Crystal; Functional; Remark; log10(kd/s⁻¹) for desorption at 200 °C; log10(kd/s⁻¹) for desorption at 300 °C; log10(kd/s⁻¹) for desorption at 400 °C
CH3CH2NH2 on the mixed cobalt/silicon-terminated CoSi2 (110) surface; detailed balance with unit sticking on RPBE//rev-vdW-DF2; the same calculation in rev-vdW-DF2 missed its lab check on binding energies; 12.1; 12.9; 13.5